{"formula": "orthorhombic ZnBeTe2", "sg": "Pmc21, No. 26", "case": "(010) facet, thickness t = 14.3 Å", "xc": "HSE06", "calculated VBM–CBM gap [eV]": 2.61}
{"formula": "monoclinic ZnRhMg", "sg": "Pm, No. 6", "xc": "r²SCAN", "calculated VBM–CBM gap [eV]": 0.00}
{"formula": "monoclinic manganese gallate", "sg": "C2/m, No. 12", "case": "(010) facet, thickness t = 7.5 Å", "xc": "r2SCAN+rVV10", "remark": "not the ground state", "calculated VBM–CBM gap [eV]": 1.04}
{"formula": "CaYPt2", "sg": "Fm-3m", "case": "(110) surface, 4.9 Å film", "xc": "HSE06", "calculated VBM–CBM gap [eV]": 0.00}
{"formula": "NiTiGe half-Heusler", "xc": "HSE06", "calculated VBM–CBM gap [eV]": 0.86}
{"formula": "SrGeF", "sg": "C2/m", "xc": "r²SCAN", "calculated VBM–CBM gap [eV]": 0.71}
{"formula": "Zn2Ni6Ge", "case": "thin (10-10)-oriented layer, film thickness ~12 Å, plane indexed on the ordered lattice, Pd replacing the outermost Ni atoms", "xc": "PBEsol", "calculated VBM–CBM gap [eV]": 0.00}
{"formula": "monoclinic Ba2SiTeS3", "sg": "Cc, No. 9", "xc": "TASK", "calculated VBM–CBM gap [eV]": 4.08}
{"formula": "trigonal H2P2ZrO6", "sg": "P-3, No. 147", "case": "2D slab, 2-layer", "xc": "TASK", "calculated VBM–CBM gap [eV]": 6.06}
{"formula": "tetragonal AuY2Mg", "sg": "P4/mmm, No. 123", "case": "(110) facet, thickness t = 7.8 Å", "xc": "HISS+SOC", "calculated VBM–CBM gap [eV]": 0.00}
{"formula": "cubic RuLaBa2S6", "sg": "Fm-3m, No. 225", "xc": "HSE06", "remark": "not the ground state", "calculated VBM–CBM gap [eV]": 0.00}
{"formula": "Mg3Rh2Zn4", "sg": "C2/m", "case": "(100) surface, 8.3 Å film", "xc": "HSE06", "calculated VBM–CBM gap [eV]": 0.00}
{"formula": "orthorhombic PdPtZr2", "sg": "Pmn21, No. 31", "xc": "HSE06", "calculated VBM–CBM gap [eV]": 0.00}
{"formula": "triclinic Ta4PtSnS12", "sg": "P-1, No. 2", "xc": "AM05", "calculated VBM–CBM gap [eV]": 0.00}
{"formula": "Ag3Sn", "sg": "Imm2", "case": "(100) surface, 7.8 Å film", "xc": "PBEsol", "calculated VBM–CBM gap [eV]": 0.00, "experiment": "bulk Ag3Sn (Pmmn): band gap 0 eV (a metal, no gap)"}
{"formula": "triclinic CuAg8", "sg": "P-1, No. 2", "case": "(001) facet, thickness t = 12.2 Å", "xc": "r²SCAN", "calculated VBM–CBM gap [eV]": 0.00}